First-principles data

r2SCAN with HSE06 band edges run on rutile titanium dioxide, lithium interstitial defect (Li_{i}) (remark: further charges may be stable) finished: N_unpaired (q = +1) = 0.00, N_unpaired (q = 0) = 1
r2SCAN with HSE06 band edges run on aluminum tantalate (#12), aluminum-on-tantalum antisite (AlTa) finished: N_unpaired (q = +2) = 0.00, N_unpaired (q = +1) = 1, N_unpaired (q = -1) = 1, N_unpaired (q = -2) = 0.00
r2SCAN with HSE06 band edges run on beta-beryllium oxide, beryllium vacancy (VBe) finished: N_unpaired (q = -1) = 1, N_unpaired (q = -2) = 0.00
r2SCAN+rVV10 with HSE06 band edges run on barium zinc tin sulfide BaZnSnS4 (#43), nickel-on-tin substitution (NiSn), 16b site (0.07, 0.38, 0.29) (remark: further charges may be stable) finished: N_unpaired (q = +2) = 4, N_unpaired (q = +1) = 1, N_unpaired (q = -1) = 3, N_unpaired (q = -2) = 2
r2SCAN+rVV10 with HSE06 band edges run on 1T-platinum disulfide, phosphorus-on-sulfur substitution (PS) finished: N_unpaired (q = 0) = 1, N_unpaired (q = -1) = 0.00
r2SCAN+rVV10 with HSE06 band edges run on lanthanum sulfide (#62), oxygen-on-sulfur substitution (OS), crystallographic site 4c, frac. coords. [0.01, 0.25, 0.39] finished: N_unpaired (q = +1) = 1, N_unpaired (q = 0) = 0.00
r2SCAN with HSE06 band edges run on NdMoO4Br (P-1), N on O's site, site 2i at 0.19 0.43 0.7 (remark: further charges may be stable) finished: N_unpaired (q = 0) = 1, N_unpaired (q = -1) = 0.00
r2SCAN with HSE06 band edges run on indium aluminum phosphide InAl2P3 (#9), phosphorus-on-aluminum antisite (PAl), position 4a, x/a = 0.0, y/b = 0.42, z/c = 1 finished: N_unpaired (q = +2) = 0.00, N_unpaired (q = +1) = 1, N_unpaired (q = 0) = 0.00, N_unpaired (q = -1) = 1